Relaxed structures from a DFT study of F on O's site next to Zn on Ga's site in Ga2O3 (C2/m)

They can include metastable forms and reference structures, such as a clean host or a free molecule. Learned potentials proposed many of the starting structures, and made any amorphous part.

A periodic cell (FGa67O101Zn, charge +1, net moment 1 μB), relaxed in HSE06:
170
Lattice="-3.3664 -4.563 -11.2802 -1.3865 -12.168 5.6401 -10.8923 6.084 -5.6401" pbc="T T T"
Ga -13.549 1.519 -15.26
O -13.121 -4.557 -13.48
O -13.115 -1.514 -13.486
O -13.109 1.518 -13.482
Ga -10.228 -3.022 -12.909
Ga -10.204 0.005 -12.935
O -9.219 -1.52 -12.631
O -9.267 -4.558 -12.416
Ga -13.465 -6.085 -12.333
Ga -13.474 -3.025 -12.341
Ga -13.448 0.004 -12.324
O -5.359 -4.535 -11.659
O -11.58 -6.067 -11.639
O -11.59 -3.031 -11.644
O -11.55 -0.002 -11.64
O -7.36 -6.077 -11.017
O -13.601 -7.597 -10.914
O -13.655 -4.555 -10.92
O -7.432 -3.037 -10.916
O -13.611 -1.518 -10.913
Ga -11.821 -4.556 -10.27
Ga -11.708 -10.653 -10.23
Ga -11.721 -7.624 -10.222
Ga -5.556 -6.086 -10.246
Ga -5.542 -3.045 -10.239
Ga -11.712 -1.513 -10.237
Ga -11.716 1.521 -10.234
O -9.794 -4.483 -10.086
O -9.864 -7.682 -9.889
O -3.653 -6.081 -9.915
O -9.786 -1.509 -9.901
O -9.803 1.526 -9.906
Zn -8.808 -6.154 -9.819
Ga -8.817 -9.135 -9.613
Ga -8.732 -2.975 -9.616
Ga -8.807 0.019 -9.616
O -12.049 -12.175 -9.068
O -12.094 -9.145 -9.067
O -5.929 -7.593 -9.08
O -12.025 -6.059 -9.087
O -5.914 -4.565 -9.082
O -12.018 -3.052 -9.084
O -5.921 -1.532 -9.072
O -12.047 -0.004 -9.073
O -12.038 3.044 -9.079
O -8.345 -12.186 -7.849
O -8.355 -9.124 -7.824
F -8.356 -6.069 -7.846
O -8.367 -3.061 -7.835
O -8.337 0.004 -7.841
Ga -5.468 -10.645 -7.302
Ga -11.589 -9.129 -7.308
Ga -5.465 -7.598 -7.309
Ga -11.586 -6.085 -7.31
Ga -5.446 -4.557 -7.31
Ga -11.584 -3.043 -7.303
Ga -5.453 -1.521 -7.299
Ga -11.593 -0.003 -7.296
Ga -11.571 3.033 -7.305
O -10.554 -4.57 -7.096
O -4.476 -12.165 -7.015
O -10.596 -10.646 -7.005
O -4.488 -9.119 -7.009
O -10.583 -7.6 -7.027
O -4.474 -6.082 -7.006
O -4.462 -3.039 -7.01
O -10.596 -1.525 -7.009
O -10.589 1.509 -7.014
O -10.581 4.555 -7.022
Ga -8.685 -13.699 -6.688
Ga -8.683 -10.676 -6.694
Ga -2.54 -3.039 -6.696
Ga -8.688 -1.494 -6.68
Ga -8.684 1.525 -6.672
Ga -8.725 -7.697 -6.58
Ga -8.713 -4.485 -6.566
O -6.795 -13.691 -6.009
O -6.806 -10.643 -5.997
O -12.929 -9.121 -6.009
O -6.832 -7.581 -6.025
O -12.923 -6.077 -6.019
O -6.819 -4.573 -6.026
O -6.803 -1.531 -5.997
O -6.796 1.515 -5.986
O -8.85 -12.17 -5.275
O -8.868 -6.078 -5.315
O -2.707 -4.56 -5.277
O -2.7 -1.516 -5.29
O -8.849 -0.003 -5.263
O -8.842 3.031 -5.263
O -8.858 -9.139 -5.24
O -8.852 -3.021 -5.247
Ga -6.968 -12.177 -4.589
Ga -6.963 -9.139 -4.569
Ga -13.094 -7.607 -4.601
Ga -6.946 -6.081 -4.598
Ga -6.942 -3.025 -4.569
Ga -6.959 0.007 -4.59
Ga -6.956 3.04 -4.58
O -5.03 -15.21 -4.268
O -5.06 -12.177 -4.267
O -5.062 -9.113 -4.272
O -11.174 -7.603 -4.287
O -5.045 -6.08 -4.276
O -11.167 -4.557 -4.315
O -5.041 -3.046 -4.284
O -11.192 -1.513 -4.271
O -11.192 1.525 -4.265
O -5.055 -0.003 -4.247
Ga -4.051 -13.687 -3.981
Ga -4.101 -10.645 -3.974
Ga -4.059 -7.6 -3.978
Ga -10.202 -6.081 -3.979
Ga -4.05 -4.564 -3.983
Ga -10.218 -3.029 -3.959
Ga -4.053 -1.523 -4.012
Ga -10.207 0.008 -3.976
Ga -10.2 3.044 -3.983
Ga -10.214 -9.127 -3.949
O -7.296 -10.656 -3.423
O -7.304 -7.596 -3.443
O -7.291 -4.558 -3.441
O -7.271 -1.502 -3.408
O -7.274 1.507 -3.405
O -3.591 -13.682 -2.209
O -3.606 -10.644 -2.211
O -9.725 -9.128 -2.191
O -3.597 -7.604 -2.206
O -9.732 -6.084 -2.215
O -3.601 -4.56 -2.208
O -9.729 -3.035 -2.202
O -3.605 -1.511 -2.246
O -3.638 1.5 -2.201
Ga -6.842 -7.602 -1.662
Ga -6.833 -4.561 -1.655
Ga -6.84 -10.649 -1.646
Ga -6.863 -1.533 -1.63
O -5.854 -12.171 -1.357
O -5.854 -9.124 -1.376
O -5.85 -6.084 -1.374
O -11.966 -4.552 -1.388
O -5.849 -3.034 -1.361
Ga -3.932 -12.166 -1.053
Ga -3.937 -9.123 -1.05
Ga -3.909 -3.032 -1.063
Ga -10.062 -7.603 -1.038
Ga -3.937 -6.079 -1.044
Ga -10.062 -4.565 -1.046
Ga -3.863 -0.021 -1.045
O -2.035 -9.138 -0.376
O -8.181 -7.609 -0.36
O -2.046 -6.092 -0.365
O -8.192 -4.575 -0.373
O -2.016 -3.068 -0.376
O -4.095 -10.653 0.361
O -4.095 -7.616 0.36
O -10.234 -6.092 0.358
O -4.1 -4.564 0.367
Ga -2.204 -10.646 1.034
Ga -2.213 -7.6 1.045
Ga -2.215 -4.558 1.042
O -6.43 -9.135 1.371
O -6.432 -6.102 1.382
Ga -5.442 -10.654 1.652
Ga -5.44 -7.616 1.654
O -2.518 -12.166 2.194
O -2.537 -9.131 2.197
O -2.555 -6.081 2.204
Ga -2.043 -12.167 3.966
Ga -2.087 -9.128 3.976

A periodic cell (FGa67O101Zn), relaxed in HSE06:
170
Lattice="-3.3664 -4.563 -11.2802 -1.3865 -12.168 5.6401 -10.8923 6.084 -5.6401" pbc="T T T"
Ga -13.567 1.52 -15.264
O -13.108 -4.559 -13.484
O -13.119 -1.513 -13.489
O -13.119 1.518 -13.486
Ga -10.201 -3.046 -12.925
Ga -10.204 -0.001 -12.937
O -9.209 -4.567 -12.649
O -9.215 -1.521 -12.644
Ga -13.436 -6.078 -12.317
Ga -13.442 -3.034 -12.33
Ga -13.448 0.001 -12.325
O -5.383 -4.536 -11.654
O -11.565 -3.018 -11.651
O -11.556 -6.08 -11.642
O -11.551 0.007 -11.645
O -7.385 -6.086 -11.021
O -13.604 -7.608 -10.916
O -13.606 -4.556 -10.917
O -7.463 -3.038 -10.91
O -13.609 -1.508 -10.92
Ga -11.711 -10.651 -10.232
Ga -11.724 -7.617 -10.219
Ga -5.584 -6.084 -10.249
Ga -11.724 -4.548 -10.22
Ga -5.576 -3.048 -10.239
Ga -11.712 -1.518 -10.233
Ga -11.712 1.519 -10.239
O -9.869 -7.682 -9.892
Zn -8.892 -6.085 -9.856
O -3.668 -6.082 -9.917
O -9.87 -4.487 -9.889
O -9.799 -1.513 -9.894
O -9.798 1.517 -9.909
Ga -8.818 -9.123 -9.612
Ga -8.816 -3.049 -9.612
Ga -8.806 -0.001 -9.62
O -12.05 -12.172 -9.071
O -12.098 -9.149 -9.067
O -5.922 -7.599 -9.077
O -12.086 -6.083 -9.071
O -5.923 -4.569 -9.078
O -12.102 -3.019 -9.065
O -5.91 -1.524 -9.074
O -12.055 0.004 -9.075
O -12.032 3.041 -9.084
O -8.345 -12.185 -7.844
O -8.355 -9.125 -7.823
F -8.357 -6.086 -7.822
O -8.354 -3.047 -7.824
O -8.338 0.008 -7.845
Ga -5.45 -13.688 -7.298
Ga -5.45 -10.647 -7.299
Ga -11.589 -9.13 -7.311
Ga -5.454 -7.606 -7.308
Ga -11.589 -6.085 -7.316
Ga -5.455 -4.559 -7.308
Ga -11.592 -3.04 -7.309
Ga -5.455 -1.521 -7.299
Ga -11.594 -0.003 -7.3
Ga -11.58 3.035 -7.307
O -4.461 -12.166 -7.009
O -10.597 -10.648 -7.007
O -4.469 -9.122 -7.006
O -10.586 -7.602 -7.023
O -4.476 -6.082 -7.005
O -10.587 -4.567 -7.022
O -4.469 -3.043 -7.008
O -10.599 -1.523 -7.008
O -10.593 1.512 -7.017
O -10.595 4.56 -7.023
Ga -8.689 -13.706 -6.678
Ga -8.682 -10.675 -6.692
Ga -2.547 -3.042 -6.695
Ga -8.684 -1.499 -6.692
Ga -8.686 1.523 -6.677
Ga -8.722 -7.689 -6.587
Ga -8.723 -4.482 -6.588
O -6.794 -13.685 -6.003
O -6.797 -10.642 -5.999
O -12.93 -9.123 -6.013
O -6.821 -7.591 -6.021
O -12.928 -6.083 -6.014
O -6.823 -4.578 -6.022
O -6.801 -1.526 -5.999
O -6.798 1.52 -5.997
O -8.846 -12.166 -5.274
O -8.866 -6.084 -5.306
O -2.711 -4.556 -5.277
O -2.704 -1.521 -5.292
O -8.85 0.001 -5.273
O -8.852 3.039 -5.27
O -8.852 -9.139 -5.243
O -8.856 -3.029 -5.245
Ga -6.956 -12.175 -4.59
Ga -6.947 -9.139 -4.575
Ga -13.096 -7.606 -4.603
Ga -6.948 -6.082 -4.598
Ga -6.952 -3.029 -4.574
Ga -6.96 0.006 -4.585
Ga -6.961 3.04 -4.584
O -5.046 -15.209 -4.268
O -5.042 -12.166 -4.27
O -5.041 -9.121 -4.27
O -11.175 -7.608 -4.287
O -5.043 -6.082 -4.274
O -11.175 -4.559 -4.284
O -5.046 -3.046 -4.284
O -11.188 -1.513 -4.269
O -5.047 -0.001 -4.28
O -11.189 1.522 -4.267
Ga -4.056 -13.69 -3.983
Ga -4.054 -10.646 -3.979
Ga -10.212 -9.133 -3.956
Ga -4.049 -7.601 -3.976
Ga -10.204 -6.083 -3.979
Ga -4.053 -4.562 -3.98
Ga -10.215 -3.031 -3.956
Ga -4.056 -1.522 -4.008
Ga -10.198 0.006 -3.977
Ga -10.207 3.046 -3.984
O -7.29 -10.653 -3.427
O -7.294 -7.601 -3.443
O -7.293 -4.564 -3.44
O -7.297 -1.515 -3.429
O -7.294 1.52 -3.424
O -3.563 -1.524 -2.256
O -3.604 -13.689 -2.208
O -3.608 -10.643 -2.203
O -9.733 -9.126 -2.194
O -3.61 -7.597 -2.198
O -9.736 -6.088 -2.212
O -3.602 -4.561 -2.206
O -9.732 -3.038 -2.197
O -3.596 1.514 -2.207
Ga -6.842 -7.601 -1.66
Ga -6.84 -4.557 -1.653
Ga -6.844 -1.517 -1.651
Ga -6.837 -10.648 -1.649
O -5.851 -12.171 -1.367
O -5.855 -9.123 -1.372
O -5.856 -6.081 -1.37
O -11.977 -4.557 -1.381
O -5.847 -3.036 -1.378
Ga -3.932 -12.168 -1.052
Ga -3.915 -3.025 -1.063
Ga -3.912 -0.021 -1.064
Ga -3.937 -9.122 -1.045
Ga -10.074 -7.603 -1.037
Ga -3.942 -6.075 -1.037
Ga -10.07 -4.565 -1.045
O -2.04 -9.131 -0.367
O -8.185 -7.609 -0.362
O -2.046 -6.092 -0.364
O -8.198 -4.584 -0.373
O -2.02 -3.072 -0.373
O -4.096 -10.65 0.364
O -4.098 -7.612 0.367
O -10.243 -6.095 0.36
O -4.1 -4.569 0.369
Ga -2.205 -10.644 1.038
Ga -2.21 -7.601 1.046
Ga -2.214 -4.56 1.041
O -6.432 -9.134 1.371
O -6.432 -6.097 1.385
Ga -5.442 -10.652 1.66
Ga -5.444 -7.613 1.662
O -2.522 -12.167 2.194
O -2.532 -9.126 2.203
O -2.546 -6.082 2.208
Ga -2.07 -12.165 3.972

A periodic cell (FGa67O101Zn, charge +1, net moment 1 μB), relaxed in DD-r2SCAN (26.5% exact exchange):
170
Lattice="-3.3153 -4.5262 -11.2031 -1.3831 -12.0698 5.6015 -10.7797 6.0349 -5.6015" pbc="T T T"
Ga -13.392 1.507 -15.155
O -12.967 -4.52 -13.386
O -12.957 -1.503 -13.394
O -12.953 1.506 -13.39
Ga -10.097 -3.015 -12.825
Ga -10.09 0.001 -12.849
O -9.108 -1.51 -12.548
O -9.138 -4.524 -12.372
Ga -13.321 -3.001 -12.256
Ga -13.315 -6.036 -12.248
Ga -13.297 0.003 -12.239
O -5.297 -4.498 -11.576
O -11.444 -3.021 -11.552
O -11.417 -0.006 -11.557
O -11.439 -6.007 -11.548
O -7.28 -6.028 -10.946
O -13.523 -4.519 -10.851
O -13.457 -7.533 -10.845
O -7.354 -3.015 -10.845
O -13.463 -1.51 -10.844
Ga -11.584 -10.566 -10.162
Ga -11.594 -7.559 -10.156
Ga -5.491 -6.034 -10.182
Ga -11.718 -4.52 -10.195
Ga -5.476 -3.025 -10.176
Ga -11.582 -1.504 -10.169
Ga -11.591 1.508 -10.165
O -9.689 -4.449 -9.886
O -9.754 -7.618 -9.813
O -3.607 -6.03 -9.842
O -9.674 -1.497 -9.824
O -9.698 1.517 -9.837
Zn -8.675 -6.122 -9.721
Ga -8.712 -9.064 -9.547
Ga -8.595 -2.922 -9.523
Ga -8.704 0.027 -9.548
O -11.93 -12.075 -9.007
O -11.972 -9.069 -9.007
O -5.874 -7.527 -9.017
O -11.915 -6.011 -9.023
O -5.859 -4.529 -9.018
O -11.907 -3.026 -9.019
O -5.87 -1.525 -9.011
O -11.923 -0.006 -9.012
O -11.917 3.019 -9.018
O -8.245 -12.085 -7.796
O -8.257 -9.048 -7.772
F -8.248 -6.022 -7.777
O -8.252 -3.029 -7.761
O -8.24 0.006 -7.786
Ga -5.409 -10.558 -7.252
Ga -11.473 -9.056 -7.26
Ga -5.407 -7.537 -7.26
Ga -11.472 -6.036 -7.261
Ga -5.387 -4.52 -7.259
Ga -11.469 -3.017 -7.253
Ga -5.399 -1.509 -7.25
Ga -11.458 3.01 -7.256
Ga -11.476 -0.003 -7.247
O -10.434 -4.533 -7.069
O -4.422 -12.067 -6.97
O -10.484 -10.56 -6.962
O -4.431 -9.044 -6.966
O -10.471 -7.537 -6.983
O -4.417 -6.034 -6.961
O -4.407 -3.013 -6.967
O -10.482 -1.513 -6.963
O -10.477 1.498 -6.968
O -10.473 4.52 -6.976
Ga -2.504 -3.014 -6.651
Ga -8.592 -13.588 -6.647
Ga -8.59 -10.588 -6.648
Ga -8.594 -1.476 -6.621
Ga -8.591 1.515 -6.626
Ga -8.631 -7.633 -6.535
Ga -8.617 -4.449 -6.513
O -6.722 -13.581 -5.963
O -6.731 -10.557 -5.952
O -12.795 -9.047 -5.965
O -6.755 -7.52 -5.98
O -12.789 -6.026 -5.975
O -6.74 -4.538 -5.978
O -6.725 -1.514 -5.948
O -6.722 1.504 -5.942
O -8.779 -6.027 -5.281
O -2.668 -1.504 -5.26
O -8.764 -12.071 -5.242
O -8.77 -9.066 -5.209
O -2.675 -4.524 -5.245
O -8.764 -2.996 -5.209
O -8.761 0 -5.229
O -8.756 3.009 -5.232
Ga -6.902 -12.081 -4.558
Ga -12.966 -7.545 -4.57
Ga -6.874 -6.032 -4.565
Ga -6.886 0.008 -4.553
Ga -6.895 -9.064 -4.539
Ga -6.872 -2.999 -4.533
Ga -6.886 3.015 -4.549
O -11.065 -7.539 -4.256
O -11.056 -4.518 -4.289
O -4.988 -3.023 -4.253
O -4.98 -15.088 -4.235
O -5.013 -12.083 -4.236
O -5.012 -9.038 -4.241
O -4.991 -6.033 -4.245
O -11.082 -1.499 -4.238
O -4.998 -0.003 -4.222
O -11.084 1.515 -4.23
Ga -4.003 -13.577 -3.954
Ga -4.007 -7.54 -3.951
Ga -4 -4.528 -3.955
Ga -4.002 -1.511 -3.985
Ga -10.093 3.021 -3.954
Ga -4.063 -10.561 -3.946
Ga -10.108 -9.05 -3.922
Ga -10.095 -6.03 -3.95
Ga -10.112 -3.002 -3.929
Ga -10.101 0.01 -3.946
O -7.232 -10.571 -3.4
O -7.241 -7.535 -3.42
O -7.225 -4.523 -3.417
O -7.21 -1.492 -3.385
O -7.213 1.499 -3.384
O -3.545 -13.571 -2.196
O -3.564 -10.558 -2.199
O -9.624 -9.052 -2.177
O -3.552 -7.543 -2.192
O -9.631 -6.033 -2.199
O -3.554 -4.526 -2.194
O -9.627 -3.011 -2.185
O -3.545 -1.505 -2.235
O -3.579 1.493 -2.19
Ga -6.782 -7.54 -1.651
Ga -6.781 -10.563 -1.635
Ga -6.772 -4.522 -1.644
Ga -6.784 -1.507 -1.62
O -5.796 -12.073 -1.357
O -5.797 -9.05 -1.371
O -5.792 -6.035 -1.369
O -11.854 -4.515 -1.382
O -5.789 -3.009 -1.356
Ga -3.871 -3.009 -1.058
Ga -3.852 -0.023 -1.053
Ga -3.894 -12.068 -1.047
Ga -3.899 -9.05 -1.043
Ga -9.968 -7.54 -1.03
Ga -3.898 -6.031 -1.037
Ga -9.968 -4.528 -1.036
O -2.013 -9.065 -0.371
O -8.103 -7.546 -0.355
O -2.024 -6.042 -0.358
O -8.112 -4.535 -0.366
O -1.996 -3.043 -0.368
O -4.061 -10.565 0.352
O -4.06 -7.554 0.353
O -10.143 -6.041 0.352
O -4.066 -4.528 0.359
Ga -2.188 -10.559 1.026
Ga -2.197 -7.537 1.037
Ga -2.201 -4.519 1.035
O -6.375 -9.061 1.364
O -6.377 -6.053 1.374
Ga -5.388 -10.567 1.641
Ga -5.388 -7.555 1.642
O -2.507 -12.066 2.177
O -2.525 -9.056 2.181
O -2.545 -6.03 2.189
Ga -2.046 -12.068 3.939
Ga -2.083 -9.053 3.948

A periodic cell (FGa67O101Zn), relaxed in DD-r2SCAN (26.5% exact exchange):
170
Lattice="-3.3153 -4.5262 -11.2031 -1.3831 -12.0698 5.6015 -10.7797 6.0349 -5.6015" pbc="T T T"
Ga -13.408 1.508 -15.158
O -12.954 -4.523 -13.391
O -12.964 -1.501 -13.396
O -12.964 1.505 -13.393
Ga -10.087 -3.021 -12.836
Ga -10.09 0 -12.849
O -9.098 -4.529 -12.563
O -9.104 -1.508 -12.559
Ga -13.288 -6.03 -12.232
Ga -13.293 -3.01 -12.244
Ga -13.298 0.001 -12.24
O -11.425 -6.031 -11.557
O -5.311 -4.5 -11.568
O -11.433 -2.995 -11.566
O -11.42 0.006 -11.561
O -7.3 -6.036 -10.945
O -13.461 -7.546 -10.845
O -13.463 -4.519 -10.846
O -7.376 -3.014 -10.838
O -13.464 -1.496 -10.848
Ga -11.584 -10.564 -10.162
Ga -5.516 -6.035 -10.178
Ga -11.598 -4.513 -10.15
Ga -5.507 -3.023 -10.168
Ga -11.585 -1.507 -10.163
Ga -11.585 1.506 -10.169
Ga -11.598 -7.554 -10.15
O -9.761 -7.62 -9.818
Zn -8.781 -6.036 -9.771
O -3.62 -6.032 -9.845
O -9.761 -4.451 -9.814
O -9.691 -1.502 -9.823
O -9.69 1.504 -9.838
Ga -8.701 -0.002 -9.552
Ga -8.712 -9.048 -9.545
Ga -8.709 -3.025 -9.545
O -11.929 -12.073 -9.008
O -11.977 -9.074 -9.005
O -5.861 -7.537 -9.012
O -11.967 -6.034 -9.009
O -5.861 -4.532 -9.012
O -11.981 -2.995 -9.003
O -5.847 -1.512 -9.01
O -11.933 0.003 -9.012
O -11.911 3.016 -9.021
O -8.245 -12.085 -7.789
O -8.254 -9.05 -7.77
F -8.259 -6.036 -7.766
O -8.253 -3.023 -7.77
O -8.238 0.007 -7.79
Ga -11.472 -9.055 -7.261
Ga -5.394 -7.545 -7.256
Ga -11.474 -6.035 -7.266
Ga -5.395 -4.522 -7.256
Ga -11.476 -3.016 -7.259
Ga -11.464 3.01 -7.256
Ga -5.392 -13.578 -7.248
Ga -5.392 -10.561 -7.249
Ga -5.396 -1.509 -7.248
Ga -11.477 -0.003 -7.25
O -4.406 -12.069 -6.964
O -10.483 -10.56 -6.961
O -4.413 -9.049 -6.96
O -10.473 -7.539 -6.977
O -4.419 -6.033 -6.958
O -10.474 -4.531 -6.976
O -4.413 -3.017 -6.961
O -10.485 -1.512 -6.962
O -10.48 1.499 -6.97
O -10.482 4.522 -6.976
Ga -8.593 -13.595 -6.631
Ga -8.587 -10.587 -6.644
Ga -2.51 -3.018 -6.647
Ga -8.589 -1.488 -6.643
Ga -8.591 1.511 -6.63
Ga -8.626 -7.625 -6.545
Ga -8.628 -4.447 -6.545
O -6.717 -13.574 -5.957
O -6.72 -10.556 -5.954
O -12.795 -9.05 -5.967
O -6.744 -7.528 -5.977
O -12.794 -6.034 -5.968
O -6.746 -4.542 -5.977
O -6.724 -1.513 -5.953
O -6.722 1.508 -5.951
O -8.775 -6.035 -5.274
O -2.672 -1.508 -5.257
O -8.756 -12.068 -5.241
O -8.762 -9.066 -5.211
O -2.678 -4.52 -5.244
O -8.766 -3.004 -5.212
O -8.76 0.001 -5.239
O -8.763 3.015 -5.237
Ga -6.884 -12.076 -4.558
Ga -12.966 -7.545 -4.571
Ga -6.877 -6.033 -4.567
Ga -6.888 0.006 -4.552
Ga -6.889 3.016 -4.553
Ga -6.877 -9.065 -4.544
Ga -6.882 -3.004 -4.542
O -11.064 -7.547 -4.254
O -11.065 -4.522 -4.252
O -4.994 -3.022 -4.251
O -4.994 -15.086 -4.234
O -4.99 -12.068 -4.237
O -4.989 -9.047 -4.238
O -4.99 -6.033 -4.241
O -11.078 -1.5 -4.236
O -4.994 -0.001 -4.246
O -11.079 1.51 -4.234
Ga -4.007 -13.579 -3.954
Ga -4.004 -10.559 -3.951
Ga -10.095 -6.035 -3.951
Ga -4.003 -4.526 -3.951
Ga -4.006 -1.51 -3.977
Ga -10.099 3.022 -3.955
Ga -10.104 -9.06 -3.928
Ga -3.999 -7.54 -3.947
Ga -10.107 -3.006 -3.928
Ga -10.091 0.007 -3.949
O -7.224 -10.567 -3.402
O -7.229 -7.54 -3.419
O -7.227 -4.527 -3.415
O -7.23 -1.502 -3.403
O -7.227 1.508 -3.399
O -3.559 -13.578 -2.192
O -3.563 -10.557 -2.187
O -9.629 -9.052 -2.179
O -3.564 -7.536 -2.183
O -9.633 -6.039 -2.197
O -3.556 -4.524 -2.19
O -9.629 -3.013 -2.182
O -3.518 -1.512 -2.237
O -3.55 1.502 -2.19
Ga -6.775 -10.562 -1.638
Ga -6.78 -7.54 -1.649
Ga -6.778 -4.52 -1.641
Ga -6.78 -1.505 -1.637
O -5.793 -12.072 -1.359
O -5.795 -9.049 -1.365
O -5.796 -6.032 -1.363
O -11.861 -4.521 -1.374
O -5.788 -3.012 -1.369
Ga -3.877 -3.001 -1.052
Ga -3.873 -0.02 -1.053
Ga -3.893 -12.07 -1.043
Ga -3.897 -9.048 -1.037
Ga -9.976 -7.542 -1.029
Ga -3.902 -6.026 -1.029
Ga -9.973 -4.529 -1.036
O -2.018 -9.057 -0.36
O -8.105 -7.547 -0.355
O -2.024 -6.042 -0.357
O -8.117 -4.547 -0.366
O -1.998 -3.047 -0.364
O -4.061 -10.563 0.359
O -4.063 -7.55 0.362
O -10.15 -6.046 0.354
O -4.065 -4.532 0.363
Ga -2.187 -10.559 1.032
Ga -2.193 -7.54 1.039
Ga -2.197 -4.523 1.035
O -6.375 -9.059 1.366
O -6.376 -6.047 1.379
Ga -5.388 -10.566 1.651
Ga -5.391 -7.551 1.652
O -2.51 -12.069 2.18
O -2.521 -9.053 2.189
O -2.535 -6.033 2.194
Ga -2.064 -12.068 3.945

A periodic cell (FGa67O101Zn), relaxed in r2SCAN:
170
Lattice="-3.3555 -4.5596 -11.2827 -1.3864 -12.1589 5.6413 -10.8701 6.0794 -5.6413" pbc="T T T"
Ga -13.532 1.519 -15.264
O -13.062 -4.556 -13.486
O -13.072 -1.513 -13.491
O -13.073 1.516 -13.488
Ga -10.182 -3.043 -12.929
Ga -10.184 -0.001 -12.942
O -9.185 -4.563 -12.652
O -9.191 -1.519 -12.651
Ga -13.406 -6.074 -12.32
Ga -13.411 -3.032 -12.332
Ga -13.417 0.001 -12.328
O -11.527 -6.076 -11.636
O -5.367 -4.535 -11.648
O -11.536 -3.018 -11.646
O -11.522 0.006 -11.641
O -7.374 -6.081 -11.022
O -13.579 -7.602 -10.924
O -13.581 -4.552 -10.925
O -7.448 -3.038 -10.918
O -13.582 -1.507 -10.927
Ga -11.686 -10.642 -10.233
Ga -11.701 -7.61 -10.22
Ga -5.572 -6.08 -10.249
Ga -11.7 -4.545 -10.221
Ga -5.563 -3.046 -10.238
Ga -11.687 -1.517 -10.234
Ga -11.687 1.518 -10.24
O -9.849 -7.674 -9.881
Zn -8.868 -6.08 -9.851
O -3.66 -6.077 -9.912
O -9.849 -4.487 -9.877
O -9.778 -1.513 -9.89
O -9.777 1.515 -9.906
Ga -8.792 -9.114 -9.61
Ga -8.79 -3.049 -9.61
Ga -8.781 -0.002 -9.618
O -12.042 -12.163 -9.073
O -12.09 -9.141 -9.069
O -5.927 -7.593 -9.077
O -12.08 -6.078 -9.073
O -5.927 -4.566 -9.078
O -12.094 -3.017 -9.067
O -5.913 -1.523 -9.074
O -12.046 0.004 -9.076
O -12.023 3.039 -9.085
O -8.309 -12.174 -7.844
O -8.318 -9.116 -7.825
F -8.326 -6.081 -7.829
O -8.317 -3.046 -7.825
O -8.303 0.007 -7.845
Ga -5.443 -13.678 -7.302
Ga -5.443 -10.639 -7.303
Ga -11.57 -9.122 -7.315
Ga -5.445 -7.6 -7.311
Ga -11.571 -6.08 -7.32
Ga -5.446 -4.556 -7.311
Ga -11.574 -3.038 -7.313
Ga -5.447 -1.52 -7.302
Ga -11.575 -0.003 -7.304
Ga -11.562 3.033 -7.31
O -4.449 -12.158 -7.015
O -10.573 -10.639 -7.013
O -4.456 -9.116 -7.011
O -10.563 -7.595 -7.029
O -4.463 -6.077 -7.01
O -10.564 -4.564 -7.027
O -4.456 -3.04 -7.013
O -10.575 -1.522 -7.014
O -10.57 1.511 -7.022
O -10.572 4.556 -7.029
Ga -8.669 -13.695 -6.679
Ga -8.662 -10.665 -6.692
Ga -2.538 -3.04 -6.695
Ga -8.664 -1.5 -6.691
Ga -8.667 1.522 -6.678
Ga -8.702 -7.679 -6.594
Ga -8.703 -4.482 -6.594
O -6.777 -13.675 -5.997
O -6.779 -10.634 -5.993
O -12.901 -9.117 -6.007
O -6.803 -7.584 -6.017
O -12.899 -6.079 -6.008
O -6.805 -4.575 -6.017
O -6.783 -1.524 -5.993
O -6.78 1.519 -5.991
O -8.831 -12.158 -5.28
O -8.837 -9.134 -5.251
O -8.85 -6.079 -5.314
O -2.706 -4.553 -5.283
O -8.84 -3.025 -5.252
O -2.7 -1.52 -5.296
O -8.835 0.001 -5.279
O -8.838 3.037 -5.277
Ga -6.943 -12.165 -4.589
Ga -6.935 -9.132 -4.575
Ga -13.072 -7.6 -4.602
Ga -6.935 -6.077 -4.599
Ga -6.94 -3.027 -4.573
Ga -6.947 0.006 -4.583
Ga -6.947 3.038 -4.584
O -5.038 -15.198 -4.263
O -5.034 -12.157 -4.265
O -5.033 -9.114 -4.266
O -11.155 -7.603 -4.282
O -5.034 -6.078 -4.27
O -11.155 -4.555 -4.28
O -5.038 -3.044 -4.278
O -11.169 -1.512 -4.264
O -5.038 0 -4.273
O -11.17 1.521 -4.262
Ga -4.043 -13.679 -3.979
Ga -4.041 -10.637 -3.977
Ga -10.186 -9.127 -3.954
Ga -4.035 -7.595 -3.973
Ga -10.179 -6.079 -3.977
Ga -4.039 -4.559 -3.977
Ga -10.189 -3.028 -3.954
Ga -4.042 -1.521 -4.003
Ga -10.174 0.006 -3.974
Ga -10.182 3.044 -3.981
O -7.293 -10.644 -3.427
O -7.297 -7.595 -3.444
O -7.296 -4.561 -3.44
O -7.298 -1.514 -3.427
O -7.296 1.519 -3.424
O -3.54 -1.523 -2.252
O -3.58 -13.679 -2.207
O -3.585 -10.635 -2.202
O -9.696 -9.119 -2.194
O -3.586 -7.592 -2.198
O -9.701 -6.083 -2.212
O -3.577 -4.558 -2.205
O -9.696 -3.036 -2.197
O -3.571 1.514 -2.205
Ga -6.83 -10.64 -1.652
Ga -6.835 -7.595 -1.663
Ga -6.832 -4.553 -1.655
Ga -6.835 -1.516 -1.65
O -5.839 -12.161 -1.371
O -5.842 -9.116 -1.377
O -5.843 -6.076 -1.375
O -11.954 -4.554 -1.386
O -5.834 -3.035 -1.379
Ga -3.924 -12.159 -1.052
Ga -3.908 -3.024 -1.061
Ga -3.904 -0.02 -1.062
Ga -3.929 -9.115 -1.045
Ga -10.054 -7.597 -1.038
Ga -3.934 -6.071 -1.037
Ga -10.051 -4.562 -1.045
O -2.033 -9.123 -0.361
O -8.167 -7.603 -0.355
O -2.039 -6.086 -0.357
O -8.18 -4.579 -0.365
O -2.014 -3.069 -0.364
O -4.092 -10.641 0.359
O -4.094 -7.605 0.362
O -10.228 -6.09 0.354
O -4.096 -4.564 0.364
Ga -2.202 -10.637 1.04
Ga -2.208 -7.595 1.048
Ga -2.212 -4.556 1.044
O -6.422 -9.126 1.377
O -6.423 -6.091 1.391
Ga -5.428 -10.643 1.665
Ga -5.43 -7.607 1.666
O -2.536 -12.158 2.196
O -2.547 -9.12 2.204
O -2.561 -6.077 2.209
Ga -2.075 -12.157 3.972
